Computed values

Compound & Space group & Method & Remark & Result \\
\hline
ZnCdMg2Se4 & I-42m, no. 121 & r²SCAN & - & E_f -1.1 eV per atom \\
BaCuSeF & P4/nmm & r2SCAN+rVV10 & no self-trapped carrier was found & hole self-trapping energy 0.00 eV \\